Simulation summary

Compound	Space group	System	Method	Remark	Result
InNiF6	R-3, No. 148	Pb_In, on 1 of 4 sublattice sites	r²SCAN	doubtful	net spin moment of the cell 11 μB; largest spin moment on one atom 2.222 μB
Fr4IrO4	C2/m	neutral Fr vacancy (4-fold site), 36-atom cell	r²SCAN	not the ground state	net spin moment of the cell 11 μB; largest spin moment on one atom 1.298 μB
Ba6PtS5	C2/m, No. 12	Cl_S (site 3 of 3), on 1 of 15 sublattice sites	r²SCAN	-	net spin moment of the cell 0.945 μB; largest spin moment on one atom 0.021 μB
La2WO6	P21/c, No. 14	Cl_O (site 2 of 3), dopant: Cl, 4.17%	r2SCAN+rVV10	-	net spin moment of the cell 1 μB
Mg3V2O8	Cmce	Sn substituting for V, 1 in 4	GGA-PBEsol	-	net spin moment of the cell 1 μB; largest spin moment on one atom 0.305 μB
MgMoF6	R-3, No. 148	Mg_Mo^0, 32 atoms per supercell	HSE06	-	net spin moment of the cell 4 μB
TiCo5Al4	P4/mmm, No. 123	Al_Ti^0, 40 atoms per supercell	GGA-PBEsol	doubtful	net spin moment of the cell 0.852 μB
LiH2N	-	Ni_Li in a sheet, dopant: Ni, 8.33%	r²SCAN	-	net spin moment of the cell 1 μB; largest spin moment on one atom 0.964 μB
K2SCl6	C2/m, No. 12	Bi_S, on 1 of 4 sublattice sites	TASK	-	net spin moment of the cell 1 μB; largest spin moment on one atom 0.136 μB
Li2MgCoF6	R3, No. 146	Na_Li (6-fold site), on 1 of 8 sublattice sites	GGA-PBEsol	-	net spin moment of the cell 12 μB; largest spin moment on one atom 2.622 μB
ordered InTe0.25Se0.375S0.375	Pm, No. 6	In_Te^0 (site 2 of 2), 32 atoms per supercell	LDA	doubtful	net spin moment of the cell 0.254 μB; largest spin moment on one atom 0.018 μB
Rh2Pd13	P-1, No. 2	Ag_Rh, on 1 of 4 sublattice sites	HISS	doubtful	net spin moment of the cell 15.78 μB; largest spin moment on one atom 1.797 μB
H3CuZnO3Cl	P21/m, No. 11	V_O^0 (site 1 of 2), 36 atoms per supercell	r²SCAN	-	net spin moment of the cell 2 μB; largest spin moment on one atom 0.693 μB
YTiSi2O7	C2, No. 5	V_O^0 (site 2 of 4), 33 atoms per supercell	TASK	-	net spin moment of the cell 3 μB; largest spin moment on one atom 0.944 μB
BaPdCl4	Pbcn, No. 60	Ga_Pd, on 1 of 4 sublattice sites	rVV10	-	net spin moment of the cell 1.003 μB; largest spin moment on one atom 0.633 μB
chalcopyrite CuInTe2	-	Ga_Cu, on 1 of 8 sublattice sites	r²SCAN	doubtful	net spin moment of the cell 0.251 μB; largest spin moment on one atom 0.047 μB